Calculated properties

1. Ta4Ir5Zn (P4/mmm), (110) surface, 8.1 Å film: DFT (r2SCAN) density of states within about 0.2 eV of the Fermi level 0.711 states/eV per atom
2. Ir4Al (I4/m): DFT (LDA) density of states within about 0.2 eV of the Fermi level 0.756 states/eV per atom
3. (11-20) PdBaGe<sub>2</sub> surface (R-3m, no. 166), 8.6 Å slab: r2SCAN+SOC (remark: doubtful) density of states within about 0.2 eV of the Fermi level 0.538 states/eV per atom
4. AgRu<sub>2</sub>Y<sub>4</sub> (R-3m, no. 166): DFT (PBEsol) density of states within about 0.2 eV of the Fermi level 0.477 states/eV per atom
5. (10-10) InCu<sub>3</sub>Au<sub>2</sub> surface (P-62m, no. 189), 17.0 Å slab: DFT (PBEsol) (remark: doubtful: the cells may differ in a second way, such as a distortion that only some of them made, so their differences needn't come from the stated change) density of states within about 0.2 eV of the Fermi level 0.296 states/eV per atom
6. (110) NbTa<sub>2</sub>ZrN<sub>4</sub> surface (P4mm, no. 99), 8.8 Å slab: DFT (r2SCAN) density of states within about 0.2 eV of the Fermi level 0.356 states/eV per atom
7. CoZrBC, film, in (100) orientation,, thickness ≈ 10 Å, indices referred to the ordered cell: DFT (r2SCAN) density of states within about 0.2 eV of the Fermi level 0.426 states/eV per atom
8. Al<sub>4</sub>CuCo<sub>3</sub> (P4/mmm, no. 123): BEEF-vdW density of states within about 0.2 eV of the Fermi level 0.377 states/eV per atom
9. Mo<sub>2</sub>Ti, film, in (110) orientation,, thickness ≈ 11 Å, Ta substituted for the outermost Ti: DFT (r2SCAN) (remark: doubtful) density of states within about 0.2 eV of the Fermi level 0.689 states/eV per atom
10. (11-20) AlZn<sub>4</sub>Pt<sub>2</sub>Si surface (P-6m2, no. 187), 8.4 Å slab: DFT (r2SCAN) density of states within about 0.2 eV of the Fermi level 0.213 states/eV per atom
11. Ni<sub>3</sub>Ru<sub>4</sub>, film, in (100) orientation,, ~8 Å slab cut parallel to the {221} planes of the cubic parent structure: TM density of states within about 0.2 eV of the Fermi level 1.394 states/eV per atom
12. Sn<sub>2</sub>Pd<sub>3</sub>Mg<sub>2</sub> (R3m, no. 160): DFT (r2SCAN) density of states within about 0.2 eV of the Fermi level 0.368 states/eV per atom
13. (100) AlCoGe surface (P4/nmm, no. 129), 11.7 Å slab: DFT (r2SCAN) density of states within about 0.2 eV of the Fermi level 0.438 states/eV per atom, spin polarisation near the Fermi level 6.81 %, largest spin moment on one atom 0.389 μB
14. (100) Ga<sub>2</sub>AuPdCa surface (P4/nmm, no. 129), 8.4 Å slab: HISS (remark: doubtful) density of states within about 0.2 eV of the Fermi level 0.485 states/eV per atom
15. CuAg (P4/nmm, no. 129): HISS density of states within about 0.2 eV of the Fermi level 0.219 states/eV per atom
16. (001) Ru<sub>5</sub>Sc<sub>6</sub>Ge surface (Immm, no. 71), 6.7 Å slab: DFT (r2SCAN) density of states within about 0.2 eV of the Fermi level 1.079 states/eV per atom